First-principles data

1. Zr₂ON₂ (C2/m): DFT-HSE06 calculated band gap Eg 2.9 eV
2. ScAuAl intermetallic (P6̄2c): DFT-r2SCAN calculated band gap Eg 0.0 eV
3. Ca₂MgIr₂ intermetallic (Immm), NSP calculation: DFT-r2SCAN calculated band gap Eg 0.0 eV
4. zincblende GaAs: DFT-r2SCAN calculated band gap Eg 1.0 eV; vs measured: band gap = 1.43 eV (bulk)